coincidence interface of Al3Sc(111) with Ru(0001), CSL-type match of 3:13 surface cells, in-plane rotation 16.1°, Ru strain 2.7% and 2.7%
functional: r2SCAN meta-GGA
remark: an idealized interface
shortest distance between aluminum and ruthenium atoms on opposite sides of the interface: 2.42 Å
shortest distance between scandium and ruthenium atoms on opposite sides of the interface: 2.45 Å

clean (-111) face of ZrO2 in the monoclinic phase, surface O atom (bonded to 2 Zr, and to Zr of the adsorbate; 0.1 Å above the adsorbate-free surface's top heavy atom) beside reacted Zr(NMe2)4 (split into C6H18N3Zr (on O and Zr) and C2H6N (on Zr)), coverage 0.75 × 10¹⁴ cm⁻²
functional: PBEsol ΔSCF on r2SCAN+rVV10 geometries
remark: its lab check passed, but had no case like this; other products may be lower
O 1s BE (vs. E_vac of the adsorbate-free surface, one-point calibration to experiment): 535.18 eV
O 1s relative binding energy (substrate line set to zero): -0.16 eV

low-density a-InGaZnO4 (ρ = 5.24 g/cm³), 96 O atoms, defect-free, melt-quenched sample 4
functional: r2SCAN meta-GGA
remark: not checked against measurements; a learned potential made the glass
initial-state O 1s XPS shift (std. dev. over atoms): 0.37 eV
minimum initial-state O 1s binding energy shift relative to the mean: -0.77 eV
most positive initial-state O 1s chemical shift from the average binding energy of these oxygen atoms: 0.77 eV

dissociation of Al(CH3CH(CH2)CH3)2(Me-amd)* into Al(CH3CH(CH2)CH3)2* and Me-amd* on Al/Sc-terminated Al3Sc(111), Me-amd: N,N'-dimethylacetamidinate
functional: RPBE//rev-vdW-DF2
E_a,app (from the gas-phase reactant): 0.89 eV

gaseous ScCl, name: scandium monochloride
functional: ωB97X-D3(BJ)
remark: a ground state's spin is unsure
net Hirshfeld charge on the Sc atom: 0.28 e
net Hirshfeld charge on the Cl atom: -0.28 e

polar orthorhombic (Pca21) HfO2 with Ba on 9.38% of the cation sites and compensating vacancies on 4.69% of the O sites, stress-free, one quasi-random Hf29Ba3O61 cell
functional: r2SCAN meta-GGA
remark: not checked against measurements; a more distorted form of the stress-free polar phase is lower
isotropic aggregate bulk modulus, (K_V + K_R)/2: 161 GPa
arithmetic mean of the Voigt and Reuss shear moduli: 87 GPa

the aqueous reaction CH3C(O)OOH + SiH2(GeH3)2 → CH3COOH + SiH2(GeH3)(OGeH3), undissociated molecules at 1 mol/L in pure water, no explicit solvent
functional: DLPNO-CCSD(T)/CBS//B3LYP-D4 plus ωB97M-V/SMD solvation
remark: checked against only a few measurements
Δ_rG(25 °C): -425.1 kJ mol⁻¹

Al(N(CH3)2)(CH3) adsorbed on Mo(111)
functional: rev-vdW-DF2
remark: this method missed its lab check
formation energy relative to Al(s), CH4(g), NH3(g) and H2(g): -0.71 eV